Calculations on Cl2 Ge1 La2 (R$\bar{3}$m, #166) with r²SCAN+D3(BJ) yield an atomic volume of 30.6 Å3/atom.
With DFT-LDA, we obtain for Ga2AlAs3 (P3m1) (on the lattice of Ga2AlP3) a directionally averaged hole effective mass (harmonic mean) of 0.175 m_0.
With r²SCAN, we obtain for P3 Sn1 (R$\bar{3}$m, #166) (pressurized to 8 GPa) an average DOS within approximately ±0.2 eV of the Fermi level of 0.199 states/eV per atom.
Calculations on ordered Zr$_{0.5}$Ti$_{0.5}$TaSi (Amm2, #38) (pressurized to 6 GPa) with DFT-LDA yield an atomic volume of 15.7 Å3/atom.